At the RPBE//rev-vdW-DF2 level, the reaction HCOOH* → HCOO* + H* on Rh(111) precovered with 1.9 (MeCp) per nm² (1.57 nm² cell) (remark: the reactant is unbound in this method, so this means little) shows a forward activation barrier from the adsorbed reactant of 0.26 eV.
At the r²SCAN+rVV10//rev-vdW-DF2 level, conversion of the ring species cyclo[CH(O)CHCH<sub>2</sub>CH<sub>2</sub>CHCH]* to cyclo[CH(O)CHCHCH<sub>2</sub>CHCH]* with release of H* onto Ir(100) (remark: the same calculation in rev-vdW-DF2 missed its lab check) shows a forward activation barrier from the adsorbed reactant of 0.35 eV.